Rb2Mg2SbBi [No. 99], -1% strain applied along the [001] axis / HSE06@PBE / calculated lowest direct bandgap 1.304 eV
ordered SrHf0.5Ti0.5O3 [No. 83], +1.5% isotropic strain within the (001) plane / DFT-PBE / orientationally averaged effective hole mass (harmonic average) 1.288 m_0 / strain energy 4.967 meV per atom / mean in-plane stress σ_∥ (positive = tensile) 4.268 GPa
CdPSe3, sheet, +1% biaxial strain in its plane / DFT (LDA) / EA 4.63 eV
Cs2SeBr6 [Fm-3m], -0.5% biaxial strain in the (001) plane / HSE06@PBE / calculated lowest direct bandgap 2.852 eV
ZrSiC2 [No. 186] / DFT-r2SCAN / electron band mass 0.25 m_0
InBP2 [No. 156] / DFT-PBE / ρ_calc 4.240 g/cm3 / average nearest-neighbor distance 2.141 Å / lattice parameter a 3.653 Å / unit-cell parameter c 6.356 Å / average distance from the In site to its 4 nearest neighbors 2.475 Å
perovskite CsCdF3 / GW (G0W0 from PBE) / calculated energy band gap 6.04 eV
Pt2GeSi [Pmc21], +2% biaxial strain in the (001) plane / DFT-PBE / maximum first-shell bond length around platinum 3.046 Å / strain component in the direction normal to (001) -1.931 %
ordered Sn0.25Ge0.125Si0.625 [No. 8] / DFT-r2SCAN / atomic volume 23.7 Å³ per atom
Sn3GeO4 [Cm] / rVV10 / heat of formation -1.28 eV per atom
β-Si3N4, [1-100], [11-20] shear strain component = +4.5% / DFT-PBE / orientationally averaged effective hole mass (harmonic average) 1.047 m_0 / strain energy 7.369 meV per atom / shear component of the stress tensor 4.920 GPa
ordered BaZr0.5Ti0.5O3 [No. 123] / DFT-r2SCAN (remark: doubtful) / orientationally averaged effective hole mass (harmonic average) 1.353 m_0